Calculations on aluminum at the Σ3 (112)[1-10] symmetric tilt grain boundary in fcc iridium (A = 0.72 nm² per solute) with PBEsol (remark: only its sign in r2SCAN was checked against measurements) yield a Rice-Wang change in the work of separation per solute atom (negative if embrittling) (solute at its most stable site on either fracture surface) of -0.67 eV.

Calculations on OH⁻-induced Si–Si cleavage of SiF$_{3}$-Si(SiH$_{3}$)$_{3}$ in water (cluster model for Si) (3 extra explicit H2O, [etchant] = 1 M, associative pathway) with LC-ωPBE-D3(BJ)/SMD//B3LYP-D4 (remark: this method missed its lab check; the change with temperature is unreliable) yield a log10 of the Eyring rate per bond in s⁻¹ (80 °C, 1 mol/L of etchant) of 4.2.

Calculations on an ordered monolayer of the alkyne C14H26 (R-C≡CH → RCC* + ½ H2, R = dodecyl) on uncoated TiN(100) substrate (4.48 molecules per square nanometre, with 2 in the computational cell) with rev-vdW-DF2 (remark: this kind of calculation missed its lab check; such changes were mostly too negative) yield a change in work function on coating of 0.65 eV.

With B2GP-PLYP-D3(BJ)//ωB97X-D3(BJ), we obtain for gaseous ZnCl(NEt2) (name: chloro(diethylamido)zinc) (remark: not checked against measurements) a vertical ionization energy of 7.91 eV, an adiabatic ionization energy of 7.71 eV, an adiabatic electron affinity of 0.39 eV and an anion vertical detachment energy of 1.71 eV.

With r²SCAN+rVV10, we obtain for a full inhibitor layer of pyridine (bound by pyridine → C5H4N* + ½ H2) on bare Pt(111) (1.67 nm² cell, 4.2 molecules per nm²) a diameter of the widest opening once the most weakly held molecule is removed of 3.1 Å, a fraction of the surface covered by the molecules' van der Waals spheres of 0.87, a diameter of the widest opening of 1.8 Å and a mean height of the molecules' top atoms above the surface of 5.3 Å.

Calculations on the reaction F* + H* → HF(g) (recombinative desorption) at an atom of a step's edge and the lower terrace's nearest (Si-F and C-H) on otherwise H-terminated 4H-SiC(000-1) with bilayer steps (surface supercell of 2.62 nm²) with transition-state theory on r²SCAN+rVV10 (remark: this method missed its lab check on barriers; a state with two lone dangling bonds may have a lower, spin-polarized form; the products lie above the transition state; the saddle may be that of another motion) yield a log10 of the rate constant of crossing the barrier in s⁻¹ (1100 °C) of -3.4, a log10 of the rate constant of crossing the barrier in s⁻¹ (1350 °C) of -0.7 and a log10 of the rate constant of crossing the barrier in s⁻¹ (1600 °C) of 1.3.

Calculations on the antipolar Pbca phase of HfO$_{2}$ with 12.5% cation-site Al and 6.25% anion-site F substitution (zero stress, one Hf$_{28}$Al$_{4}$O$_{60}$F$_{4}$ special quasirandom structure (SQS)) with LDA (remark: not checked against measurements) yield a shortest edge of the pseudocubic cell of 4.939 Å, a middle edge of the pseudocubic cell of 4.975 Å and a longest edge of the pseudocubic cell of 5.162 Å.

With r2SCAN, we obtain for a zirconium dopant on a silicon site in alpha-quartz silica (P3$_{2}$21) a Bader charge of the Zr atom (defect charge 0) of 2.66 e and a Bader charge of the Zr atom (defect charge -2) of 2.52 e.

With LAK + Landauer transport, we obtain for the fcc Rh(111) / 7 atomic planes of N-terminated rock-salt TiN(111) / fcc Rh(111) junction (listed from the bottom up, matched at 9:7:9 surface cells, strained by up to 1.2%, each crystal's close-packed rows turned from the last one's by 19° then 19°, the two leads twinned) (remark: the same calculation in r2SCAN missed its lab check on sharp joins of pure metals; an idealized interface) a specific resistance of 2.30 fΩ m², a mean electron reflection probability of 83.7 % and a Landauer conductance per area of 0.3642 ×10¹⁵ S/m².

Calculations on gaseous [CuEt]2 with PBE0-D3(BJ) yield a dipole moment of 0.00 D, a HOMO energy of -5.24 eV, a calculated HOMO-LUMO gap of 4.75 eV, a zero-point energy of 334.7 kJ/mol, a standard entropy at 298 K of 397 J/(mol K) and a harmonic wavenumber of the strongest infrared band of 3051 cm-1.

Calculations on VF$_{4}$(H$_{2}$O)$_{2}$²⁻ (aq) (geometry: octahedral, multiplicity: 4) with ωB97M-V/SMD//B3LYP-D4 with 12 explicit outer waters yield a total intrinsic atomic orbital charge on the outer waters of -0.57 e.

With LDA on r²SCAN+rVV10 geometries, we obtain for K_Ba at the 180° domain wall parallel to (100) in the tetragonal phase of BaTiO$_{3}$ (biaxially clamped to SrTiO$_{3}$ along a and b, defect charge state -1, located at (0, 0, 0) of the paraelectric parent cell, periodic wall area 65 Å² per defect) (remark: not checked against measurements; uncorrected for its images' field, which can attract the wall) a binding energy to the wall (positive if they attract) of 0.002 eV and a size of its energy difference between the two domains of 0.000 eV.

Calculations on single-layer SnSe with the SnS-type structure (in a form with the cell's two metals shifted opposite ways, on the polar form's lattice) with r2SCAN (remark: not checked against measurements) yield an energy relative to the polar form of 87.20 meV per 4-atom cell.

Calculations on gas-phase CO elimination from PtBr$_{2}$(CO)⁻ yielding PtBr$_{2}$⁻ with ωB97M-V//ωB97X-D3(BJ) (remark: not checked against measurements) yield a dissociation energy at 0 K of 1.10 eV.

With r²SCAN+rVV10, we obtain for the etch step (*Si)2(*SiH)Si(CH3) + HF(g) → (*Si)2SiF(CH3) + *SiH2 (HF breaking the Si-Si dimer bond) on silicon (100) surface in the 2×1 reconstruction with one hydrogen atom at each end of every dimer (in-plane cell area of 1.18 nm²) a zero-point correction to the activation barrier (from the adsorbed state) of -0.13 eV, a zero-point correction to the transition-state energy (relative to the separated reactants) of -0.08 eV, a zero-point correction to the adsorption energy before reaction of 0.05 eV and a zero-point correction to the reaction energy (from the separated reactants to the product) of 0.03 eV.

With optB88-vdW//rev-vdW-DF2, we obtain for the reaction star-C4* → CCC* + C* on Al/Ir-terminated IrAl(110) (star-C4: three bare carbon atoms around a fourth) (remark: not checked against measurements) a reaction energy (each species adsorbed separately) of -0.72 eV.